Simulation summary

crystal & symmetry & method & result \\
\hline
ScCu2Zn10 intermetallic & Fmmm & DFT (r2SCAN) & average net Bader charge per Sc atom 1.55 e; average net Bader charge per Cu atom -0.29 e; average net Bader charge per Zn atom -0.10 e \\
Al5C3N & P63/mmc & DFT (r2SCAN) & average net Bader charge per Al atom 2.40 e; average net Bader charge per C atom -3.15 e; average net Bader charge per N atom -2.56 e \\